{"formula": "TaNi2Pd", "sg": "P4mm", "xc": "DFT-r2SCAN", "shear elastic modulus [GPa]": 96, "Young modulus [GPa]": 253}